Computed values

[GAM] PdAsN in P213: alloy formation enthalpy from the Pa-3 parent compounds PdN2 and PdAs2 = 309.5 meV per atom